orthorhombic Al₃N₂As [Cmc2₁] (+1.5% (001) biaxial strain) was studied in LDA, where its effective mass of electrons equals 0.33 m_e.

Y2GeCl2 [R-3m] was studied in r2SCAN+D3(BJ), where its effective mass of electrons equals 0.33 m_e.

Within r2SCAN+rVV10, monoclinic C₁₀O₁₀Mn₂ [C2/c] (remark: doubtful) is found to have an effective mass of electrons of 3.62 m_e.

Within HSE06+D3, C28H30O2S2 [P-1] (at 2 GPa) is found to have an effective mass of electrons of 1.51 m_e.